Q: What does r2SCAN give for the (010) surface plane of AgSnInSe3 (silver tin indium selenide) (Cmcm) (13.4 Å slab)?
A: The surface energy γ is 0.17 J/m2.

Q: What does r2SCAN+D4 give for the (101) surface plane of Rb2TeO2F4 (I4/m) (15.3 Å slab)?
A: The surface energy γ is 0.16 J/m2.

Task: estimate the HSE06 result for the (11-20) surface of Sc2CuGa3 (P3m1) (10.5 Å film) (remark: doubtful: it includes the strain energy of another functional's geometry).
Answer: surface energy γ 1.52 J/m2

Q: What does r2SCAN give for the (11-20) surface plane of Hf2CSn (R3m) (9.9 Å slab)?
A: The surface energy γ is 2.13 J/m2.

Task: estimate the PBEsol result for the (101) surface plane of intermetallic V3Mo2Ru (P4/mmm) (11.4 Å slab).
Answer: surface energy γ 3.29 J/m2

Q: What does PET-MAD-S 1.6 (machine-learned potential) give for the (111) surface plane of Rb2PdF6 (rubidium palladium fluoride) (Fm-3m) (9.9 Å slab)?
A: The surface energy γ is 0.14 J/m2.

Task: estimate the HISS result for the (11-20) surface plane of PdPt2NiGe2 (palladium platinum nickel germanide) (P3m1) (6.0 Å slab) (remark: doubtful: it includes the strain energy of another functional's geometry).
Answer: surface energy γ 1.61 J/m2

Q: What does PBEsol give for the (010) surface plane of intermetallic La2PtGa (P2_1/m) (8.6 Å slab)?
A: The surface energy γ is 0.99 J/m2.

Q: What does rev-vdW-DF2 give for the (100) surface plane of intermetallic Sr2Cu (I4/mmm) (9.5 Å slab) (remark: doubtful: it includes the strain energy of another functional's geometry)?
A: The surface energy γ is 0.67 J/m2.

Q: What does r2SCAN+SOC give for the (10-10) surface plane of MgRuAs (magnesium ruthenium arsenide) (P-62m) (11.6 Å slab)?
A: The surface energy γ is 1.45 J/m2.

Q: What does HSE06 give for the (010) surface plane of Au6Ag5Ge (gold silver germanide) (C2/m) (4.3 Å slab) (remark: doubtful: it includes the strain energy of another functional's geometry)?
A: The surface energy γ is 0.95 J/m2.

Q: What does HSE06 give for the (100) surface plane of KNa2VSe4 (potassium sodium vanadium selenide) (I-42m) (7.5 Å slab)?
A: The surface energy γ is 0.14 J/m2.

Q: What does mBEEF give for the (110) surface plane of intermetallic AgCu (P4/mmm) (8.2 Å slab) (remark: doubtful: it includes the strain energy of another functional's geometry)?
A: The surface energy γ is 0.98 J/m2.

Q: What does EAM (force field) give for the (110) surface plane of intermetallic Ag7Cu3 (P4/mmm) (8.1 Å slab)?
A: The surface energy γ is 1.03 J/m2.

Q: What does PET-MAD-S 1.6 (machine-learned potential) give for the (11-20) surface plane of intermetallic SrHgSn (P6_3mc) (7.4 Å slab)?
A: The surface energy γ is 0.72 J/m2.

Task: estimate the AM05 result for the (100) surface plane of Rb2PdH4 (rubidium palladium hydride) (I4/mmm) (6.0 Å slab) (remark: doubtful: it includes the strain energy of another functional's geometry).
Answer: surface energy γ 0.20 J/m2

Task: estimate the r2SCAN result for the (11-20) surface plane of intermetallic Hf2NiCu3Ga2 (P3m1) (10.3 Å slab).
Answer: surface energy γ 2.00 J/m2

Task: estimate the HSE12 result for the (110) surface plane of intermetallic MnNi2Al3 (P4/mmm) (5.9 Å slab) (remark: doubtful: it includes the strain energy of another functional's geometry).
Answer: surface energy γ 1.54 J/m2

Q: What does optPBE-vdW give for the (10-10) surface plane of hexagonal Laves phase MgIr2 (8.9 Å slab) (remark: doubtful: it includes the strain energy of another functional's geometry)?
A: The surface energy γ is 1.86 J/m2.

Q: What does optB88-vdW give for the (101) surface plane of intermetallic Mg3Rh2Cu (P4/mmm) (11.9 Å slab) (remark: doubtful: it includes the strain energy of another functional's geometry)?
A: The surface energy γ is 1.83 J/m2.

Q: What does PBEsol give for the (10-10) surface plane of intermetallic Zr3Rh2NiGa3 (P-62m) (12.3 Å slab)?
A: The surface energy γ is 2.19 J/m2.

Q: What does MACE-MPA-0 (machine-learned potential) give for the (11-20) surface plane of MgCu2Se2 (magnesium copper selenide) (R-3m) (15.7 Å slab)?
A: The surface energy γ is 0.40 J/m2.

Task: estimate the PET-OMat-S (machine-learned potential) result for the (11-20) surface plane of ScHfN2 (scandium hafnium nitride) (R-3m) (6.3 Å slab).
Answer: surface energy γ 2.49 J/m2

Q: What does HSE06 give for the (100) surface plane of HgP2 (mercury phosphide) (Pna2_1) (9.8 Å slab)?
A: The surface energy γ is 0.34 J/m2.